Computed values

r2SCAN+D4 run on K₃Al₂GaSb₃H₃ (#8) (remark: doubtful: it includes the strain energy of another functional's geometry) finished: energy of mixing from KAlSbH and KGaSbH in the R3m structure = 1.700 meV/atom